Simulation summary

At the r²SCAN+rVV10//rev-vdW-DF2 level, Pt adatom on Si-terminated PtSi(011) (axes b < a < c) at an Cl precoverage of 5.1 nm⁻² (1.58 nm² surface supercell) (remark: the same calculation in rev-vdW-DF2 missed its lab check on clean surfaces; the surface itself rearranges) shows a formation energy, Pt(s) reference of 1.02 eV and a weakening of adsorption relative to the clean surface (positive if weaker) of 0.51 eV.
At the RPBE level, a periodically ordered alloy containing 1 Ge_Ga per 8 Ga lattice sites in gallium(III) arsenide (F-43m) (Ga₇GeAs₈ (F-43m), uncharged cell, pure shear stress on (111) along [11-2], other stresses zero) shows a Cauchy shear stress at 1.4% shear strain of 0.34 GPa, a Cauchy shear stress at 3.5% shear strain of 0.82 GPa, a Cauchy shear stress at 7% shear strain of 1.54 GPa, a Cauchy shear stress at 10.5% shear strain of 2.16 GPa, a Cauchy shear stress at 14% shear strain of 2.66 GPa and a Cauchy shear stress at 17.5% shear strain of 3.10 GPa.
At the r²SCAN on HSE06 geometries level, F on O's site next to a vacancy of O in hexagonal La2O3 (P-3m1) (charge -2, spin 3/2, on the O site with 6 La at a mean 2.73 Å and the O site with 4 La at a mean 2.39 Å, about Cs symmetry, nucleus: La with 5 O at 2.35 to 3.02 Å and 1 F at 2.91 Å, with the most spin, mean of 2 alike) (remark: hardly checked against measurements for such a metal; the ground state is unsure; the orbital term is left out, and may be large; the isotropic part lacks core polarization) shows an A_iso(¹³⁹La) of 73.5 MHz and a ¹³⁹La dipolar hyperfine term A_dip (A∥ = A_iso + 2A_dip) of 3.29 MHz.
According to RPBE at r²SCAN's lattice, Ta_{Hf}–N_{O} in ferroelectric orthorhombic hafnium dioxide (C1-symmetric defect at the 3-fold O site, q = +1) has a N–Ta bond length at the defect of 1.992 Å.
At the rev-vdW-DF2 level, the band of the symmetric Si-N stretch of NH bonded to two Si (mixed with the motion of the slab's own bonds; one mode per cell) at the reacting site after the step N-H* + SiCl4 → N-SiCl3* + HCl on β-Si3N4(0001) with 6.0 NH2 and 6.0 NH per nm² (1.5 nm² cell) (remark: not checked against measurements; the product may have lower forms; less sure, as it couples to atoms that were held) shows a per-cell infrared absorption intensity for light polarized normal to the surface of 11 km/mol.
At the r2SCAN level, an O atom (bonded to 2 In, 1 Ga and 1 Zn; 3.15 Å from the defect) at interstitial H (charge -1; as a hydroxyl; nearest metals Ga at 2.4 Å, Ga at 2.6 Å, Zn at 2.7 Å, Ga at 2.8 Å and In at 3.0 Å) in amorphous In-Ga-Zn-O (In:Ga:Zn = 1:4:1) (remark: such values missed their lab check; a learned potential made the glass; it may ionize in a larger cell; metals trap two of the electrons, and in HSE06 such forms are almost never as stable as charge +1) shows a nuclear quadrupole coupling constant C_Q of ¹⁷O of -3.31 MHz and an asymmetry parameter of the nuclear quadrupole interaction of 0.85.
According to HSE06, an N atom (bonded to 1 N at 1.43 Å and 2 Si at 1.72 to 1.74 Å; 3.5 Å from the defect's centre; 3.0 Å into the amorphous Si3N4 from the interface) at interstitial O (charge 0; 0.5 Å into the amorphous Si3N4 from the interface) in a stack of SiO₂ film on Si₃N₄ (remark: one small model of the interface) has a N IAO charge (ground state) of -0.75 e.
At the RPBE//rev-vdW-DF2 level, AlH(CH3)2 adsorbed on Al/Sc-terminated Al3Sc(111) precovered with 2.5 (MeCp) per nm² (2.03 nm² surface supercell) (remark: the same calculation in rev-vdW-DF2 missed its lab check on clean surfaces; the surface itself rearranges; the layer rearranges into a higher form than its reference, and a lower one may exist; may include a further rebuilding of the surface) shows a surface binding energy of the adsorbate, Eb (negative if bound) of 0.05 eV.